{"formula": "monoclinic calcium vanadium oxide (CaV₃O₈)", "sg": "C2/m, monoclinic", "xc": "r2SCAN+rVV10", "total magnetic moment per atom [μB/atom]": 0.1}
{"formula": "MnBiSe₂Br", "case": "film with its surfaces parallel to the (001) planes, thickness ≈ 13 Å, In substituted for the outermost Bi", "xc": "DFT-HSE06", "total magnetic moment per atom [μB/atom]": 0.8}
{"formula": "(001) MnP-type iron monoarsenide surface", "case": "film 5.9 angstroms in thickness", "xc": "PBEsol+SOC", "remark": "not the ground state", "total magnetic moment per atom [μB/atom]": 0.7}
{"formula": "tetragonal Hf₂NbMn₃ intermetallic", "sg": "P4/mmm, tetragonal", "xc": "DFT-PBEsol", "total magnetic moment per atom [μB/atom]": 0.1}